Task: estimate the DFT-r2SCAN result for Li substituting for Ni in Ni2SiO4 in Fd-3m (1 in 8).
Answer: calculated largest eigenvalue gap in the neighborhood of the Fermi level 1.794 eV and calculated E$_{LUMO}$ − E$_{HOMO}$ 0.000 eV

Task: estimate the DFT (LDA) result for Ga$_{2}$AlSb$_{3}$ in Pmm2.
Answer: calculated largest eigenvalue gap in the neighborhood of the Fermi level 0.250 eV and calculated E$_{LUMO}$ − E$_{HOMO}$ 0.250 eV

Q: What does optB88-vdW give for Bi$_\text{Si}$ in Mg$_{2}$SiTe$_{4}$ in I-42m (1 out of 8)?
A: The calculated largest eigenvalue gap in the neighborhood of the Fermi level is 1.375 eV and the calculated E$_{LUMO}$ − E$_{HOMO}$ is 0.097 eV.

Task: estimate the DD-r2SCANH result for Cd substituting for La in La2W3O12 in C2/c (1 in 4) (remark: doubtful).
Answer: calculated largest eigenvalue gap in the neighborhood of the Fermi level 3.938 eV

Q: What does DFT-HSE06 give for neutral v$_\text{Se}$ (site 5 of 7) in Cd$_{6}$Zn$_{2}$SSe$_{7}$ in P3m1 (48-atom host supercell)?
A: The calculated largest eigenvalue gap in the neighborhood of the Fermi level is 1.533 eV and the calculated E$_{LUMO}$ − E$_{HOMO}$ is 1.533 eV.

Task: estimate the M06-HF result for Cd$_{7}$HgS$_{2}$Se$_{6}$ in P3m1.
Answer: calculated largest eigenvalue gap in the neighborhood of the Fermi level 6.355 eV and calculated E$_{LUMO}$ − E$_{HOMO}$ 6.355 eV

Q: What does BEEF-vdW give for Mg2CdZn5O8 in R3m?
A: The calculated largest eigenvalue gap in the neighborhood of the Fermi level is 0.566 eV and the calculated E$_{LUMO}$ − E$_{HOMO}$ is 0.566 eV.

Q: What does DFT-HSE06 give for Ga$_\text{Pb}$ in tetragonal PbTiO$_{3}$ in P4mm (16.7% Ga doping) (remark: doubtful)?
A: The calculated largest eigenvalue gap in the neighborhood of the Fermi level is 1.625 eV.

Q: What does HLE17 give for Ga$_\text{Sn}$ in Rb$_{2}$SnAs$_{2}$ in Ibam (25% Ga doping) (remark: doubtful: the cells may be in different spin or electronic states, so their differences needn't come from the stated change)?
A: The calculated largest eigenvalue gap in the neighborhood of the Fermi level is 1.412 eV and the calculated E$_{LUMO}$ − E$_{HOMO}$ is 0.000 eV.

Task: estimate the r2SCAN+rVV10 result for Al substituting for Be in K2SrBe2F8 in R-3m (1 in 8).
Answer: calculated largest eigenvalue gap in the neighborhood of the Fermi level 7.602 eV and calculated E$_{LUMO}$ − E$_{HOMO}$ 0.000 eV

Task: estimate the DFT-PBEsol result for neutral v$_\text{Ge}$ (site 1 of 2) in Al$_{2}$Ge$_{2}$O$_{7}$ in P2$_{1}$/m (44-atom host supercell).
Answer: calculated largest eigenvalue gap in the neighborhood of the Fermi level 1.973 eV and calculated E$_{LUMO}$ − E$_{HOMO}$ 0.717 eV

Q: What does DFT-HSE06 give for Cd$_\text{In}$ (site 2 of 4) in ScIn$_{4}$Ga$_{3}$N$_{8}$ in Cm (1 out of 8)?
A: The calculated largest eigenvalue gap in the neighborhood of the Fermi level is 1.465 eV and the calculated E$_{LUMO}$ − E$_{HOMO}$ is 0.000 eV.

Task: estimate the LDA+U result for RbFeS$_{2}$O$_{8}$ in P-3 (remark: not the ground state).
Answer: calculated largest eigenvalue gap in the neighborhood of the Fermi level 1.819 eV and calculated E$_{LUMO}$ − E$_{HOMO}$ 1.819 eV

Q: What does DFT-HSE06 give for SrAl2As2 in P63/mmc?
A: The calculated largest eigenvalue gap in the neighborhood of the Fermi level is 0.673 eV and the calculated E$_{LUMO}$ − E$_{HOMO}$ is 0.673 eV.

Q: What does HISS give for Zn$_\text{Ga}$ (next to 1 In, 1 S and 2 Se) in a sheet of InGa$_{3}$Se$_{3}$S (1 out of 12)?
A: The calculated largest eigenvalue gap in the neighborhood of the Fermi level is 1.540 eV, the calculated E$_{LUMO}$ − E$_{HOMO}$ is 1.129 eV, the cell spin magnetic moment is 1 μB and the maximum local spin moment is 0.159 μB.

Task: estimate the MVS result for neutral Al$_\text{i}$ in Ga$_{4}$Al$_{3}$As$_{7}$ in R3 (42-atom host supercell).
Answer: calculated largest eigenvalue gap in the neighborhood of the Fermi level 1.014 eV and calculated E$_{LUMO}$ − E$_{HOMO}$ 0.000 eV